Simulation summary

When a two-dimensional (2D) nanosheet of MoSTe is calculated with optB88-vdW (remark: doubtful), the ionization potential (IP) is 4.4 eV.
We ran DFT (LDA) on a two-dimensional (2D) nanosheet of SbScTe3 (bilayer, 180° twist, Te on top of Te) (remark: doubtful) and found that its ionization potential (IP) is 3.7 eV.
We ran r²SCAN+rVV10 on a sheet of MoSe2 (two layers, turned 180°, Se over a hollow) and found that its ionization potential (IP) is 5.3 eV.
We ran rSCAN on a two-dimensional (2D) nanosheet of SSeW (parallel-stacked bilayer, S on top of W) (remark: doubtful) and found that its ionization potential (IP) is 4.6 eV.
When a two-dimensional (2D) nanosheet of boron nitride (BN) (180°-twisted bilayer, N-on-B stacking) is calculated with rev-vdW-DF2, the ionization potential (IP) is 6.0 eV.
We ran PBE+D3(BJ) on a two-dimensional (2D) nanosheet of ordered GaSe0.5S0.5 (parallel-stacked bilayer, Se on top of Ga) (remark: doubtful) and found that its ionization potential (IP) is 6.0 eV.
We ran hybrid DFT (HSE06) on a two-dimensional (2D) nanosheet of moly disulfide (MoS2) and found that its ionization potential (IP) is 6.3 eV.
We ran rVV10 on a two-dimensional (2D) nanosheet of Sb2SnTe4 (bilayer, 180° twist, Te on top of Te) and found that its ionization potential (IP) is 5.0 eV.
When a two-dimensional (2D) nanosheet of gallium monosulfide (GaS) (double layer, 180° relative rotation, S facing a hollow of the other layer) is calculated with optB88-vdW, the ionization potential (IP) is 5.9 eV.
We ran DFT-PBEsol on a sheet of SnBiSbTe4 (two layers, parallel, Te over a deeper Te) (remark: doubtful) and found that its ionization potential (IP) is 4.8 eV.
When a sheet of GeBrI (two layers, turned 180°, I over I) is calculated with DFT-PBE (remark: doubtful), the ionization potential (IP) is 6.4 eV.
When a two-dimensional (2D) nanosheet of gallium monoselenide (GaSe) is calculated with PBEsol+D3(BJ), the ionization potential (IP) is 5.8 eV.
We ran DFT (LDA) on a two-dimensional (2D) nanosheet of stannic sulfide (SnS2) (2L, parallel orientation, S eclipsing S) and found that its ionization potential (IP) is 6.9 eV.
We ran rev-vdW-DF2 on a sheet of MoSSe (two layers, parallel, S over Mo) (remark: doubtful) and found that its ionization potential (IP) is 4.8 eV.
When a two-dimensional (2D) nanosheet of SnTe2Zn (bilayer, parallel stacking, Te above a hollow site) is calculated with PBE+D3(BJ) (remark: doubtful), the ionization potential (IP) is 5.6 eV.
We ran DFT (LDA) on a two-dimensional (2D) nanosheet of hafnium(IV) selenide (HfSe2) (bilayer, 0° twist, Se over deeper-lying Se) and found that its ionization potential (IP) is 5.7 eV.
When a two-dimensional (2D) nanosheet of STeW is calculated with DFT (r2SCAN) (remark: doubtful), the ionization potential (IP) is 4.4 eV.
We ran PBE+D3(BJ) on a two-dimensional (2D) nanosheet of SeTeW (bilayer, parallel stacking, Se above a hollow site) (remark: doubtful) and found that its ionization potential (IP) is 3.9 eV.
When a sheet of Sb2Se3 (two layers, turned 180°, Se over a deeper Se) is calculated with PBE+D3(BJ), the ionization potential (IP) is 5.1 eV.
We ran hybrid DFT (HSE06) on a two-dimensional (2D) nanosheet of indium(II) sulfide (InS) (double layer, 180° relative rotation, S facing a hollow of the other layer) and found that its ionization potential (IP) is 6.6 eV.
When a two-dimensional (2D) nanosheet of ordered AlTe0.5Se0.5 (parallel-stacked bilayer, Se on top of Al) is calculated with PBEsol+D3(BJ) (remark: doubtful), the ionization potential (IP) is 5.2 eV.
We ran HSE06@PBE on a two-dimensional (2D) nanosheet of ordered InSe0.5S0.5 (180°-twisted bilayer, Se-on-In stacking) (remark: doubtful) and found that its ionization potential (IP) is 6.5 eV.
When a two-dimensional (2D) nanosheet of ordered GaTe0.5Se0.5 (180°-twisted bilayer, Te-on-Ga stacking) is calculated with hybrid DFT (HSE06) (remark: doubtful), the ionization potential (IP) is 5.9 eV.
When a two-dimensional (2D) nanosheet of AsBrZr is calculated with HSE06@PBE (remark: doubtful), the ionization potential (IP) is 5.5 eV.
When a two-dimensional (2D) nanosheet of cobalt(IV) oxide (CoO2) (bilayer, 180° twist, O on top of O) is calculated with LDA+U, the ionization potential (IP) is 8.5 eV.
We ran DFT (r2SCAN) on a two-dimensional (2D) nanosheet of indium(II) telluride (InTe) (180°-twisted bilayer, Te-on-In stacking) and found that its ionization potential (IP) is 5.3 eV.
When a two-dimensional (2D) nanosheet of molybdenum(IV) telluride (MoTe2) (bilayer, 180° twist, Te on top of Te) is calculated with DFT (LDA), the ionization potential (IP) is 5.2 eV.
When a sheet of AsSbSe2Te (two layers, parallel, Se over Se) is calculated with HSE06@PBE (remark: doubtful), the ionization potential (IP) is 5.5 eV.
We ran DFT (LDA) on a sheet of Sb2SeTe2 (two layers, turned 180°, Se over Te) (remark: doubtful) and found that its ionization potential (IP) is 4.5 eV.
When a two-dimensional (2D) nanosheet of indium(II) selenide (InSe) (parallel-stacked bilayer, Se on top of In) is calculated with r²SCAN+rVV10, the ionization potential (IP) is 5.9 eV.
We ran DFT (r2SCAN) on a two-dimensional (2D) nanosheet of cadmium diiodide (CdI2) and found that its ionization potential (IP) is 6.6 eV.
We ran PBE+D3(BJ) on a sheet of InAlO3 (two layers, turned 180°, O over Al) (remark: doubtful) and found that its ionization potential (IP) is 7.9 eV.